Ag2GeS3 (P1) by PBEsol → density 4.846 g/cm³, mean distance to the nearest neighbour 2.323 Å, lattice constant a 6.792 Å, lattice constant b 6.877 Å, lattice constant c 6.895 Å [expt.: Ag2GeS3 (orthorhombic, Cmc21): density 4.82 g/cm³ (experimental)]
TiTaIrNi5 (Pmm2) by r2SCAN → density 12.10 g/cm³, mean distance to the nearest neighbour 2.551 Å, lattice constant a 3.649 Å, lattice constant b 3.712 Å, lattice constant c 7.242 Å, mean distance from the Ni site to its 12 nearest neighbours 2.585 Å
CoPt2Cu2 (P-3m1) by PBEsol → density 14.72 g/cm³, mean distance to the nearest neighbour 2.565 Å, lattice constant a 2.671 Å, lattice constant c 10.52 Å, mean distance from the Pt site to its 12 nearest neighbours 2.653 Å
HfZrV4Mo2C6 (Pm) by r2SCAN → density 7.769 g/cm³, mean distance to the nearest neighbour 2.103 Å, lattice constant a 5.274 Å, lattice constant b 3.045 Å, lattice constant c 9.979 Å, β of the conventional cell 100.4 °